First-principles data

Sc2MnGeTe5 (P3m1, no. 156), neutral manganese-site vacancy, supercell of 36 atoms / LDA (remark: doubtful: the moment doesn't fit the electron count, so bands are partly filled on this k-mesh) / net spin magnetic moment per cell: 13.64 Bohr magnetons / maximum local spin moment: 4.321 Bohr magnetons
(010)-oriented ordered In0.4Ga0.6P surface (Cm, no. 8), 8.0 Å slab / PBE / avg. NN distance rNN: 2.401 angstrom / height difference between the highest and lowest nuclei in the film: 6.689 angstrom / shortest interatomic distance: 2.344 angstrom